Formula	Space group	Case	Method	Remark	Isotropic hyperfine parameter a for zirconium-91 [MHz]
monoclinic ZrO₂	P2₁/c, no. 14	Al_Zr–V_O center, charge 0, spin 1/2, on the O site with 3 Zr at a mean 2.09 Å, about C1 symmetry, nucleus: Zr with 6 O at 2.04 to 2.29 Å, 3.45 Å from the atom with the most spin	DD-PBE0 on HSE06 geometries	hardly checked against measurements for such a metal; much of the isotropic part may be the PAW potential's error; the isotropic part is numerically unsure by about 3 MHz; the orbital term is left out, and may be large; the isotropic part lacks core polarization	-48.8
HfZrO4	Pc	La on Hf's site next to a vacancy of O, polar orthorhombic phase, Hf and Zr in alternate (001) planes, charge +2, spin 1/2, on the O site with 2 Hf and 1 Zr at a mean 2.11 Å, about C1 symmetry, nucleus: Zr with 7 O at 2.05 to 2.23 Å, 3.16 Å from the atom with the most spin	PBEsol on HSE06 geometries	the defect's images may have set the spin's place; the isotropic part is numerically unsure by about 3 MHz; the isotropic part lacks core polarization	3.32